{"compound": "La3Y3Zn3AlSn2", "space_group": "Imm2", "system": "cell parameters taken from La3Y3Zn3AlGa2", "method": "DFT-PBEsol", "lowest Γ-point phonon frequency excluding acoustic modes (imaginary reported as negative) [cm-1]": 33.47}
{"compound": "Ir2Cu", "space_group": "I4/mmm", "method": "hybrid DFT (HSE06)", "lowest Γ-point phonon frequency excluding acoustic modes (imaginary reported as negative) [cm-1]": 134.3}
{"compound": "NaAlPb2O6", "space_group": "R3", "method": "DFT-PBEsol", "lowest Γ-point phonon frequency excluding acoustic modes (imaginary reported as negative) [cm-1]": 120.9}
{"compound": "Li3PO4", "space_group": "I-42m", "method": "AM05", "lowest Γ-point phonon frequency excluding acoustic modes (imaginary reported as negative) [cm-1]": 230.7}
{"compound": "Ti3O", "space_group": "R-3c", "method": "DFT-PBEsol", "lowest Γ-point phonon frequency excluding acoustic modes (imaginary reported as negative) [cm-1]": 157.4}
{"compound": "BaGe2F6", "space_group": "Immm", "method": "DFT-PBEsol", "lowest Γ-point phonon frequency excluding acoustic modes (imaginary reported as negative) [cm-1]": -137.8, "mean high-frequency relative permittivity": 3.216, "mean long-wavelength refractive index": 1.793}
{"compound": "YZn2Ge", "space_group": "P4/mmm", "system": "biaxial ε∥ = +0.8%, (001) plane", "method": "PET-OMAD-S (machine-learned potential)", "lowest Γ-point phonon frequency excluding acoustic modes (imaginary reported as negative) [cm-1]": 58.12}
{"compound": "Y2Co2In", "space_group": "Immm", "system": "cell parameters taken from Y2Ir2In", "method": "PET-OMat-S (machine-learned potential)", "lowest Γ-point phonon frequency excluding acoustic modes (imaginary reported as negative) [cm-1]": 99.33}
{"compound": "In2Ga5P6Sb", "space_group": "R3m", "method": "DFT (r2SCAN)", "lowest Γ-point phonon frequency excluding acoustic modes (imaginary reported as negative) [cm-1]": 33.80}
{"compound": "CdZn6Se7", "space_group": "R3m", "method": "PET-OMAD-S (machine-learned potential)", "lowest Γ-point phonon frequency excluding acoustic modes (imaginary reported as negative) [cm-1]": 25.81, "directionally averaged lattice thermal conductivity κL at 300 K [W m-1 K-1]": 7.426, "lattice thermal conductivity κ⊥ (normal to c) at 300 K [W m-1 K-1]": 7.849, "phonon thermal conductivity along the c-axis at 300 K [W m-1 K-1]": 6.579, "κl,avg (300 K, no isotope scattering) [W m-1 K-1]": 7.662}
{"compound": "calcium zirconium oxide", "space_group": "R3c", "method": "PET-OMAD-S (machine-learned potential)", "lowest Γ-point phonon frequency excluding acoustic modes (imaginary reported as negative) [cm-1]": 173.4, "directionally averaged lattice thermal conductivity κL at 300 K [W m-1 K-1]": 7.917, "lattice thermal conductivity κ⊥ (normal to c) at 300 K [W m-1 K-1]": 8.007, "phonon thermal conductivity along the c-axis at 300 K [W m-1 K-1]": 7.736, "κl,avg (300 K, no isotope scattering) [W m-1 K-1]": 7.979, "expt.": "CaZrO3 (Pnma): thermal conductivity = 4.6 W/(m K) (commercial dielectric ceramic grade)"}
{"compound": "Rh3Ga2Al", "space_group": "P4/mmm", "method": "PET-OMat-S (machine-learned potential)", "lowest Γ-point phonon frequency excluding acoustic modes (imaginary reported as negative) [cm-1]": 84.38}
{"compound": "Sr2Hg2PAs", "space_group": "P-6m2", "method": "DFT-PBEsol", "lowest Γ-point phonon frequency excluding acoustic modes (imaginary reported as negative) [cm-1]": 28.55}
{"compound": "scheelite-type calcium molybdate", "space_group": "I41/a", "system": "biaxial ε∥ = +0.5%, (110) plane", "method": "MACE-MPA-0 (machine-learned potential)", "lowest Γ-point phonon frequency excluding acoustic modes (imaginary reported as negative) [cm-1]": 104.6}
{"compound": "CV2", "space_group": "P-3m1", "system": "+3% uniaxial strain along [0001]", "method": "hybrid DFT (HSE06)", "lowest Γ-point phonon frequency excluding acoustic modes (imaginary reported as negative) [cm-1]": 198.6}
{"compound": "Ta6CSb", "space_group": "R-3", "method": "MACE-MPA-0 (machine-learned potential)", "lowest Γ-point phonon frequency excluding acoustic modes (imaginary reported as negative) [cm-1]": 40.21}
{"compound": "anti-CdI2-type dititanium oxide", "space_group": "P-3m1", "system": "+1% uniaxial strain parallel to [1-100]", "method": "DFT (LDA)", "lowest Γ-point phonon frequency excluding acoustic modes (imaginary reported as negative) [cm-1]": 158.4}
{"compound": "HfMnPdRh", "space_group": "F-43m", "method": "PET-OMat-S (machine-learned potential)", "lowest Γ-point phonon frequency excluding acoustic modes (imaginary reported as negative) [cm-1]": 113.2}
{"compound": "TaNb2MoP4", "space_group": "Pmm2", "method": "DFT-PBEsol", "lowest Γ-point phonon frequency excluding acoustic modes (imaginary reported as negative) [cm-1]": 81.82, "dimensionless electron–phonon coupling λel-ph": 0.261, "mean free path of electrons at 300 K [nm]": 7.018}
{"compound": "kotulskite (palladium monotelluride)", "system": "-1.5% uniaxial strain parallel to [0001]", "method": "DFT-PBEsol", "lowest Γ-point phonon frequency excluding acoustic modes (imaginary reported as negative) [cm-1]": 71.01}
{"compound": "SiAsS", "space_group": "P-1", "system": "+2.4% uniaxial strain parallel to [100]", "method": "DFT (LDA)", "remark": "doubtful: it relaxed to a cell whose proportions differ from the given one's by over 8%", "lowest Γ-point phonon frequency excluding acoustic modes (imaginary reported as negative) [cm-1]": 107.0}
{"compound": "Lu3As2S", "space_group": "P-3m1", "method": "MACE-MPA-0 (machine-learned potential)", "lowest Γ-point phonon frequency excluding acoustic modes (imaginary reported as negative) [cm-1]": 68.56}
{"compound": "LuGaO3", "space_group": "R32", "method": "DFT (r2SCAN)", "lowest Γ-point phonon frequency excluding acoustic modes (imaginary reported as negative) [cm-1]": 124.0, "directionally averaged lattice thermal conductivity κL at 300 K [W m-1 K-1]": 4.156, "lattice thermal conductivity κ⊥ (normal to c) at 300 K [W m-1 K-1]": 4.428, "phonon thermal conductivity along the c-axis at 300 K [W m-1 K-1]": 3.612, "κl,avg (300 K, no isotope scattering) [W m-1 K-1]": 4.159}
{"compound": "wurtzite AlN", "space_group": "P63mc", "system": "-1.5% biaxial strain in the (11-20) plane", "method": "DFT-PBEsol", "lowest Γ-point phonon frequency excluding acoustic modes (imaginary reported as negative) [cm-1]": 234.9, "directionally averaged lattice thermal conductivity κL at 300 K [W m-1 K-1]": 338.6, "lattice thermal conductivity κ⊥ (normal to c) at 300 K [W m-1 K-1]": 347.2, "phonon thermal conductivity along the c-axis at 300 K [W m-1 K-1]": 321.5, "κl,avg (300 K, no isotope scattering) [W m-1 K-1]": 339.0, "expt.": "unstrained AlN (2H, P63mc): thermal conductivity = 2.85 W/(cm K); unstrained AlN (P63mc): thermal conductivity = 180 W/(m K) (substrate ceramic); unstrained AlN (wurtzite, P63mc): thermal conductivity = 2.85 W/(cm K) (300 K, highest measured value)"}
{"compound": "Ti3IrCuIn3", "space_group": "P-6", "method": "PET-MAD-S 1.6 (machine-learned potential)", "lowest Γ-point phonon frequency excluding acoustic modes (imaginary reported as negative) [cm-1]": 80.41}
{"compound": "HfTaNbAu", "space_group": "F-43m", "method": "DFT-PBEsol", "lowest Γ-point phonon frequency excluding acoustic modes (imaginary reported as negative) [cm-1]": 121.3, "dimensionless electron–phonon coupling λel-ph": 0.495, "mean free path of electrons at 300 K [nm]": 3.525}
{"compound": "ZrNbP2", "space_group": "R3m", "method": "MACE-MPA-0 (machine-learned potential)", "lowest Γ-point phonon frequency excluding acoustic modes (imaginary reported as negative) [cm-1]": 115.8}
{"compound": "SrMgCu", "space_group": "P4/nmm", "method": "PET-OMAD-S (machine-learned potential)", "lowest Γ-point phonon frequency excluding acoustic modes (imaginary reported as negative) [cm-1]": 84.78}
{"compound": "In3Al2N4As", "space_group": "R3m", "system": "biaxial ε∥ = -3%, (10-10) plane", "method": "DFT (r2SCAN)", "lowest Γ-point phonon frequency excluding acoustic modes (imaginary reported as negative) [cm-1]": 39.53}
{"compound": "GeSiO4", "space_group": "I-4", "method": "DFT (r2SCAN)", "lowest Γ-point phonon frequency excluding acoustic modes (imaginary reported as negative) [cm-1]": 153.2, "directionally averaged lattice thermal conductivity κL at 300 K [W m-1 K-1]": 14.94, "lattice thermal conductivity κ⊥ (normal to c) at 300 K [W m-1 K-1]": 16.74, "phonon thermal conductivity along the c-axis at 300 K [W m-1 K-1]": 11.35, "κl,avg (300 K, no isotope scattering) [W m-1 K-1]": 15.10}
{"compound": "Hf2ZnCu", "space_group": "P4/mmm", "method": "PET-OMAD-S (machine-learned potential)", "lowest Γ-point phonon frequency excluding acoustic modes (imaginary reported as negative) [cm-1]": 90.68}
{"compound": "KAgF2", "space_group": "R-3m", "method": "DFT (r2SCAN)", "lowest Γ-point phonon frequency excluding acoustic modes (imaginary reported as negative) [cm-1]": 85.83, "mean high-frequency relative permittivity": 2.470, "mean long-wavelength refractive index": 1.572, "birefringence (ne − no)": -0.068}